Ir on Mg's site in rutile MgF2 in P42/mnm was studied in DFT (r2SCAN) (remark: the spin is unsure), where its number of unpaired electrons in the +2 charge state equals 1, its number of unpaired electrons in the +1 charge state equals 0.0, its number of unpaired electrons in the 0 charge state equals 1, its number of unpaired electrons in the -1 charge state equals 2, its number of unpaired electrons in the -2 charge state equals 1 and its number of unpaired electrons in the -3 charge state equals 0.0.